{"formula": "gas-phase reaction TeMe(NEt2) → TeMe + NEt2", "xc": "PBE0-D3(BJ)", "Te-L bond length in the reactant (L = leaving ligand, bound through N) [Å]": 2.031, "total Mayer-Wiberg bond order to the leaving ligand": 0.90, "relaxed force constant of the cleaved bond, before cleavage [N/m]": 235, "q_Bader(leaving ligand) in the reactant [e]": -0.43, "electronic dissociation energy to unrelaxed fragments [kJ/mol]": 204}
{"formula": "gas-phase reaction TeMe(NHMe) → TeMe + NHMe", "xc": "PBE0-D3(BJ)", "Te-L bond length in the reactant (L = leaving ligand, bound through N) [Å]": 2.012, "total Mayer-Wiberg bond order to the leaving ligand": 0.93, "relaxed force constant of the cleaved bond, before cleavage [N/m]": 253, "q_Bader(leaving ligand) in the reactant [e]": -0.43, "electronic dissociation energy to unrelaxed fragments [kJ/mol]": 228}
{"formula": "the gas-phase reaction Te(NMe2) → Te + NMe2", "xc": "PBE0-D3(BJ)", "Te-L bond length in the reactant (L = leaving ligand, bound through N) [Å]": 1.976, "total Mayer-Wiberg bond order to the leaving ligand": 1.20, "relaxed force constant of the cleaved bond, before cleavage [N/m]": 360, "q_Bader(leaving ligand) in the reactant [e]": -0.30, "electronic dissociation energy to unrelaxed fragments [kJ/mol]": 222}
{"formula": "gas-phase reaction TeCl(NH2) → TeCl + NH2", "xc": "PBE0-D3(BJ)", "Te-L bond length in the reactant (L = leaving ligand, bound through N) [Å]": 1.970, "total Mayer-Wiberg bond order to the leaving ligand": 1.02, "relaxed force constant of the cleaved bond, before cleavage [N/m]": 289, "q_Bader(leaving ligand) in the reactant [e]": -0.41, "electronic dissociation energy to unrelaxed fragments [kJ/mol]": 277}